Zr4Si3Sb5 (P-4m2); r2SCAN+rVV10, for the best-conducting or the mean polarisation; energy of the lowest plasmon for the best-conducting or the mean polarisation 17.50 eV